{"formula": "HfRuIrAl", "sg": "F-43m", "case": "uniaxial [111] strain of +2%, laterally clamped", "xc": "vdW-DF2", "wavenumber of the lowest-lying optical phonon at the Brillouin zone centre (negative if imaginary) [cm⁻¹]": 141.4}